Calculated properties

[harmonic transition-state theory on optB88-vdW//rev-vdW-DF2] the reaction WOF4* + Si* → WOF3* + SiF* on W(110) (remark: the same calculation in rev-vdW-DF2 missed its lab check on barriers): log10 of the site-normalized forward rate constant in s⁻¹ at unit coverages, 200 °C = 8.3, log10 of the site-normalized forward rate constant in s⁻¹ at unit coverages, 300 °C = 9.1, log10 of the site-normalized forward rate constant in s⁻¹ at unit coverages, 400 °C = 9.7, 300 °C reverse rate constant per site at unit coverages, log10(k/s⁻¹) = -0.4